With r2SCAN meta-GGA, we obtain for monoclinic CuNiSe2 (space group Pc, no. 7) a DOS at the Fermi level of 0.49 per eV per atom.
With r2SCAN meta-GGA, we obtain for orthorhombic V12Ga3As (space group Pmmm, no. 47) an enthalpy of formation of -0.3 eV/atom.
With r2SCAN meta-GGA, we obtain for monoclinic Rb2Cu3F8 (space group C2/m, no. 12) a me*[100] of 45 m_e.
With r2SCAN meta-GGA, we obtain for tetragonal V3WRu2 (space group P4/mmm, no. 123) a magnetic moment on the tungsten atom of -0.06 Bohr magnetons and a magnetic moment on the ruthenium atom of -0.10 Bohr magnetons.
With r2SCAN meta-GGA, we obtain for orthorhombic NdPdGa (space group Pnma, no. 62) an imaginary part of the interband dielectric function at 0.5 eV of 95, an imaginary part of the interband dielectric function at 0.75 eV of 65, an imaginary part of the interband dielectric function at 1 eV of 46, an imaginary part of the interband dielectric function at 1.25 eV of 34, an imaginary part of the interband dielectric function at 1.5 eV of 20 and an imaginary part of the interband dielectric function at 2 eV of 14.
Calculations on rhombohedral Mg6RhIn (space group R-3m, no. 166) with r2SCAN meta-GGA yield an atomic volume of 19 Å³/atom.
With r²SCAN+U, we obtain for tetragonal Ra2CuSi2O7 (space group P-42_1m, no. 113) an avg. spin mag. moment per Cu (own + induced) of 1 Bohr magnetons.
With r²SCAN+rVV10 shifted to the HSE06 gap, we obtain for triclinic C18H22N2O4 (space group P-1, no. 2) a long-wavelength limit of the optical refractive index n∞ of 1.69, a high-frequency relative permittivity of 2.85, an optical constant n at 589 nm of 1.71, a Δn(λ → ∞) of 0.279, a birefringence at 589 nm of 0.302 and an Abbe coefficient of 38.
Calculations on monoclinic SrMgI4 (space group P2/m, no. 10) with r²SCAN + spin-orbit coupling yield a valence-band spin splitting of 0.00 meV, a spin-splitting parameter α of the valence band of 0.00 eV Å, a conduction band spin-splitting energy of 0.00 meV and a spin-splitting coefficient αCB of 0.00 eV Å.
With r2SCAN meta-GGA, we obtain for SrIr6Si4 (space group P-6m2) a resistivity–mean free path product along the worst axis of 24.5 ×10⁻¹⁶ Ω m².
With r2SCAN meta-GGA, we obtain for HfRhPdAl (space group F-43m) an atomic volume of 16 Å³/atom.
Calculations on monoclinic Y2Sc3PuS6 (space group C2/m, no. 12) with r2SCAN meta-GGA yield a magnetic moment on the plutonium atom of 4.96 Bohr magnetons.
Calculations on monoclinic BiZnO2Cl (space group P2_1/m, no. 11) with r²SCAN+rVV10 yield a conduction-band effective mass of 1.00 m_e.
Calculations on Sr2SmBiO6 (space group P21/c) with r2SCAN meta-GGA yield an atomic volume of 15 Å³/atom.
With r2SCAN meta-GGA, we obtain for InGa2Al2 (space group C2/m) an In 5s electron count per atom (filled states) of 1.3, an In 5s-band center vs. EF (occupied states) of -3.99 eV, an In 5p electron count per atom (filled states) of 1.3, an In 5p-band center vs. EF (occupied states) of -4.00 eV, a Ga 4s electron count per atom (filled states) of 1.1 and a Ga 4s-band center vs. EF (occupied states) of -6.56 eV.
Calculations on Li3Rh2PuS6 (space group C2/m) with r2SCAN meta-GGA yield a barycentre of the filled part of the S 3p band referenced to the valence band edge Ev of -4.05 eV.